Simulation summary

Within rev-vdW-DF2, N3I in Cmc21 (at 4 GPa) is found to have an effective mass of electrons of 2.41 m0.
Within DFT (r2SCAN), Ba4SrCaN2Bi2 in Cmmm is found to have a cell volume per atom of 32 Å³ per atom.